compound; symmetry; case; theory; remark; emission width at 0 K (hole capture at charge 0) [eV]
monoclinic HfO2; P21/c, No. 14; hafnium-site bismuth, N↑ − N↓ equivalent to 0 μB at q = +1 and 1 μB at q = 0; DD-r2SCAN; "one charge is never the lowest (negative U); the host also self-traps holes; such values missed their lab check"; 0.58